Y2CuSe in Cmcm / DFT-r2SCAN / stiffness coefficient c44: 39.2 GPa / stiffness coefficient c55: 64.4 GPa / stiffness coefficient c66: 20.7 GPa
VAg2LiSe4 in I-42m / r²SCAN+rVV10 / d_NN(V–Se): 2.29 Å / d_NN(Li–Se): 2.58 Å / d_NN(Ag–Se): 2.61 Å
ordered UGa1.5Al0.5 in P6_3/mmc / DFT-r2SCAN / E_form: -0.34 eV/atom
C7H10BrNO4S in P-1 / r²SCAN+rVV10 / electron occupation of the 2p subshell per nitrogen atom: 3.9 / band center ε_2p − E_VBM of occupied N states: -7.63 eV / electron occupation of the 3p subshell per sulfur atom: 1.3 / band center ε_3p − E_VBM of occupied S states: -7.03 eV / electron occupation of the 4p subshell per bromine atom: 5.0 / band center ε_4p − E_VBM of occupied Br states: -2.02 eV
InCaSb in Cmcm / r²SCAN+rVV10 / bulk modulus: 44 GPa
BiHgSr2P in P2_1/m / r²SCAN+rVV10 / ε_2 at 0.5 eV excluding the intraband (Drude) term: 3.0 / ε_2 at 0.75 eV excluding the intraband (Drude) term: 2.5 / ε_2 at 1 eV excluding the intraband (Drude) term: 2.8 / ε_2 at 1.25 eV excluding the intraband (Drude) term: 4.0 / ε_2 at 1.5 eV excluding the intraband (Drude) term: 7.8 / ε_2 at 2 eV excluding the intraband (Drude) term: 14
Rb2SeS2 in Cmc2_1 / r²SCAN+rVV10 / VB1–VB2 splitting: 0.17 eV
CrTlAsO6 in C2 / DFT-r2SCAN / absolute local spin moment on Cr including SOC: 1.64 μB / net spin moment with SOC: 2.00 μB per formula unit
CoSbO4 in Cmmm / r²SCAN+U / B/G: 1.80 / compressional wave velocity: 7.89 km s⁻¹ / transverse elastic wave velocity v_t: 4.46 km s⁻¹ / mean sound velocity v_m: 4.96 km s⁻¹ / Debye temperature (Θ_D): 682 K / amorphous limit of the lattice thermal conductivity: 2.0 W m⁻¹ K⁻¹
Sc2Pd5In in Pbam / DFT-r2SCAN / worst-axis resistivity scaling figure of merit ρ_0 × λ: 27.3 ×10⁻¹⁶ Ω m²
Mg2AsPO7 in Cm / r²SCAN with spin–orbit coupling / SOC-corrected r2SCAN band gap: 4.99 eV
Sc4Rh2PtSn in R-3m / DFT-r2SCAN / E_form: -0.96 eV/atom
FeCr3W2 in R-3m / DFT-r2SCAN / average Bader charge of W: 0.02 e / average Bader charge of Cr: 0.12 e / average Bader charge of Fe: -0.39 e
USr2Rb3S6 in C2/m / r²SCAN+rVV10 shifted to the HSE06 gap / direct-transition absorption onset at α = 1 × 10⁴ cm⁻¹: 3.52 eV / calculated absorption onset relative to the band gap: 0.70 eV / direct-transition absorption onset at α = 10 × 10⁴ cm⁻¹: 3.84 eV / α_dir(589 nm): 0.00 per μm / photovoltaic efficiency limit of a 0.5 μm film from direct optical transitions: 1.6 %
Sc2ZrNi2 in P4/mbm / DFT-r2SCAN / average Bader volume per Sc atom: 12.2 Å³ / average Bader volume per Zr atom: 20.8 Å³ / average Bader volume per Ni atom: 22.4 Å³
Ir2PtB2 in I4/mmm / DFT-r2SCAN / rigidity modulus: 123 GPa / elastic modulus (E): 320 GPa / Poisson ratio: 0.30 / density: 17.2 g/cc / bulk modulus under hydrostatic loading: 271 GPa / universal elastic anisotropy (A_U): 0.24